Computed values

a-InGaZnO$_{4}$ model prepared by cooling at 270 K/ps, O atom (of a hydroxyl; neighbours In at 2.31 Å (which has 4 O), In at 2.40 Å (6 O), In at 2.46 Å (7 O), In at 2.57 Å (6 O); H at 0.976 Å; 0.98 Å from the defect) at interstitial H (charge -1; as a hydroxyl; nearest metals Zn at 2.3 Å, In at 2.5 Å, In at 2.6 Å, In at 2.7 Å and In at 2.9 Å)
functional: HSE06 on r2SCAN geometries
remark: such values missed their lab check; a learned potential made the glass; metals trap two of the electrons, and in HSE06 such forms are almost never as stable as charge +1
quadrupole coupling C_Q of ¹⁷O: -4.95 MHz
field-gradient asymmetry η: 0.31